Calculated properties

At the DFT-PBEsol level, zirconium gallium carbide (Zr3GaC) (Pm-3m, No. 221) shows a ħω_p (directional average) of 3.382 eV, a product of resistivity and electron mean free path, averaged over directions of 17.96 10⁻¹⁶ Ω m², a Poisson's ratio νH in the Hill approximation of 0.263, a longitudinal sound velocity vl (polycrystalline) of 6.205 km/s, a transverse acoustic velocity vT in polycrystalline form of 3.520 km/s and a Debye temperature ΘD from the average sound velocity of 446.7 K.
At the DFT (r2SCAN) level, magnesium iridium antimonide (Mg2Ir3Sb) (P-3m1, No. 164) shows a ħω_p (directional average) of 3.438 eV, an ωp (basal plane) of 3.345 eV, a c-axis unscreened plasma energy of 3.618 eV, a product of resistivity and electron mean free path, averaged over directions of 26.86 10⁻¹⁶ Ω m², a basal-plane resistivity scaling figure of merit (ρ0λ) of 26.86 10⁻¹⁶ Ω m² and a product of resistivity and electron mean free path along the c direction of 26.84 10⁻¹⁶ Ω m².
At the DFT-PBEsol level, Cu2AgSn2 intermetallic (P-3m1, No. 164) shows a ħω_p (directional average) of 7.280 eV, an ωp (basal plane) of 6.671 eV, a c-axis unscreened plasma energy of 8.365 eV, a product of resistivity and electron mean free path, averaged over directions of 9.992 10⁻¹⁶ Ω m², a basal-plane resistivity scaling figure of merit (ρ0λ) of 11.57 10⁻¹⁶ Ω m² and a product of resistivity and electron mean free path along the c direction of 7.853 10⁻¹⁶ Ω m².
At the DFT (r2SCAN) level, MgLa4Cu (P4/mmm) shows a ħω_p (directional average) of 3.575 eV, an ωp (basal plane) of 3.916 eV, a c-axis unscreened plasma energy of 2.770 eV, a product of resistivity and electron mean free path, averaged over directions of 14.41 10⁻¹⁶ Ω m², a basal-plane resistivity scaling figure of merit (ρ0λ) of 12.64 10⁻¹⁶ Ω m² and a product of resistivity and electron mean free path along the c direction of 20.01 10⁻¹⁶ Ω m².
According to DFT-PBEsol, magnesium lanthanum nickel silicide (MgLaNiSi2) (I-4m2, No. 119) (at the lattice parameters of MgLaPdSi2) (remark: doubtful) has a ħω_p (directional average) of 3.482 eV and an ωp (basal plane) of 3.685 eV.
According to DFT (r2SCAN), platinum palladium telluride (PtPdTe4) (P-3m1, No. 164) has a ħω_p (directional average) of 4.395 eV, an ωp (basal plane) of 4.456 eV, a c-axis unscreened plasma energy of 4.271 eV, a product of resistivity and electron mean free path, averaged over directions of 17.57 10⁻¹⁶ Ω m², a basal-plane resistivity scaling figure of merit (ρ0λ) of 17.23 10⁻¹⁶ Ω m² and a product of resistivity and electron mean free path along the c direction of 18.26 10⁻¹⁶ Ω m².
According to DFT-PBEsol, GaAl2N2P (P3m1, No. 156) (remark: doubtful) has a ħω_p (directional average) of 2.323 eV, a c-axis unscreened plasma energy of 1.803 eV and a product of resistivity and electron mean free path along the c direction of 79.21 10⁻¹⁶ Ω m².
At the DFT (r2SCAN) level, HfAg intermetallic (Pmma, No. 51) (remark: doubtful) shows a ħω_p (directional average) of 4.830 eV and a product of resistivity and electron mean free path, averaged over directions of 10.24 10⁻¹⁶ Ω m².